| compound | space group | case | method | remark | result |
|---|---|---|---|---|---|
| gas-phase dissociative ionization e⁻ + GeH2Me2 → GeH2Me + CH3⁺ + 2 e⁻ | - | - | ωB97M-V//ωB97X-D3(BJ) | not checked against measurements | thermochemical threshold energy at 0 K 13.09 eV |
| α-cristobalite SiO2(101) surface with 4.9 single silanol groups per nm² | - | C atom (bonded to 3 H and C) of intact adsorbed AlH3(NEtMe2), areal coverage of 0.61 per square nanometer | r2SCAN ΔSCF on r2SCAN+rVV10 geometries | its lab check passed, but had no case like this | core-level C 1s binding energy (from the vacuum level of the adsorbate-free surface, calibrated to one measured line) 290.36 eV |
| InGaZnO4 (amorphous, low density, 5.53 g/cm³) | - | Zn atom (bonded to 4 O; 4.00 Å from the defect) at interstitial H (charge -1; as H on metal; nearest metals Zn at 1.6 Å, In at 2.0 Å, Zn at 3.2 Å, Zn at 3.3 Å and In at 3.7 Å) | r2SCAN | such values missed their lab check; a learned potential made the glass; usually not the lowest form at this charge | quadrupole coupling C_Q of ⁶⁷Zn -10.3 MHz; field-gradient asymmetry η 0.67 |
| gaseous CF3OCFCF | - | - | ωB97M-V//ωB97X-D3(BJ) | not checked against measurements; a ground state's spin is unsure | adiabatic ionization energy 9.42 eV |
| (0001) face of beta-Si3N4 carrying 6.0 NH2 sites and 6.0 NH sites per nm² | - | band of the antisymmetric Si-N stretch of NH bonded to two Si (one mode per cell) at the reacting site before the step N-H* + Hf(OMe)4 → N-Hf(OMe)3* + MeOH, computational cell 1.5 nm² in area | r2SCAN+rVV10 | such values missed their lab check in r2SCAN+rVV10; less sure, as it couples to atoms that were held | harmonic wavenumber 950 cm-1 |
| monoclinic Ga2O3 | - | S replacing O, O_3c site (2 oct. Ga nearest neighbors), charge-neutral, defect conc. 1E20/cm³ | r2SCAN + T-matrix and Boltzmann transport | this method missed its lab check | mean phonon-defect scattering rate (1.5 THz) 0.39 ns⁻¹; mean phonon-defect scattering rate (2 THz) 1.8 ns⁻¹; mean phonon-defect scattering rate (3 THz) 11 ns⁻¹; mean phonon-defect scattering rate (4 THz) 50 ns⁻¹; mean phonon-defect scattering rate (6 THz) 51 ns⁻¹ |
| monoclinic ZrO2 | P21/c | C on O's site next to a vacancy of O, charge -1, spin 1/2, on the O site with 4 Zr at a mean 2.21 Å and the O site with 3 Zr at a mean 2.09 Å, about C1 symmetry, nucleus: Zr with 7 O at 2.06 to 2.28 Å, 3.39 Å from the atom with the most spin | HSE06 | hardly checked against measurements for such a metal; much of the isotropic part may be the PAW potential's error; the isotropic part is numerically unsure by about 3 MHz; the orbital term is left out, and may be large; the isotropic part lacks core polarization | principal ⁹¹Zr hyperfine value (smallest in size) -8.86 MHz; principal ⁹¹Zr hyperfine value (middle in size) -9.67 MHz; principal ⁹¹Zr hyperfine value (largest in size) -10.6 MHz |
| amorphous In-Ga-Zn oxide (In:Ga:Zn = 1:2:1) | - | O atom (of a hydroxyl; neighbours Zn at 1.91 Å (which has 5 O), Ga at 2.02 Å (5 O); H at 0.967 Å; 0.97 Å from the defect) at interstitial H (charge -1; as a hydroxyl; nearest metals Zn at 2.3 Å, Ga at 2.4 Å, Zn at 2.9 Å, In at 2.9 Å and Ga at 3.0 Å) | LAK ΔSCF on r2SCAN geometries | a learned potential made the glass; metals trap two of the electrons, and in HSE06 such forms are almost never as stable as charge +1; includes a lasting rearrangement of the glass; without the cell's charged background, about 0.2 eV higher per unit of positive charge | core-level O 1s binding-energy shift (relative to its element's mean in the defect-free film) 1.22 eV |
| the reaction Hf(N(CH3)2)2(NH)* + H* → Hf(N(CH3)2)(NH)* + HN(CH3)2* on Hf/N-terminated HfN(100) | - | - | optB88-vdW//rev-vdW-DF2 | the same calculation in rev-vdW-DF2 missed its lab check; the program warned about an electronic state; the saddle is only one stage's, and another may be higher; DFT didn't follow the whole path | activation barrier from the separately adsorbed reactants 2.60 eV |
| amorphous In-Zn oxide (In:Zn = 5:1) | - | O atom (bonded to 4 In; 3.24 Å from the defect) at an O vacancy holding one H (charge +1; as H on metal; the missing O was bonded to 3 In; nearest metals In at 2.1 Å, In at 2.3 Å, In at 2.5 Å, In at 3.1 Å and In at 3.2 Å) | r2SCAN | not checked against measurements; a learned potential made the glass; without the cell's charged background, about 0.2 eV higher per unit of positive charge; with the core hole its sign may differ | initial-state O 1s binding-energy shift (relative to its element's mean in the defect-free film) 0.18 eV; initial-state O 1s binding-energy shift (relative to the same atom without the defect) 0.11 eV |
| a Ga dangling bond (backed by three N) near the interface of SiO2 on the polar faces of GaN | - | 0.7 Å into the GaN from interface 1, the Ga face, (0001), of GaN against SiO2, total charge 0, reaction: Ga• + H2O → Ga-OH + H | r2SCAN | one path at one site in one model; the released atom ends up bonded, not free; the end is hardly a minimum; the end differs between HSE06 and r2SCAN; not checked against measurements | energy of the final state relative to the neutral dangling bond alone and H2O in the gas 0.19 eV |
| monoclinic HfO2 | - | Y replacing Hf, lowest-energy configuration for each charge state | DD-r2SCAN | not checked against measurements | lowest principal value of the elastic dipole (positive if it expands the crystal) (charge -1, Fermi level at the valence band top) 7.4 eV; middle principal value of the elastic dipole (positive if it expands the crystal) (charge -1, Fermi level at the valence band top) 9.5 eV; highest principal value of the elastic dipole (positive if it expands the crystal) (charge -1, Fermi level at the valence band top) 14.0 eV |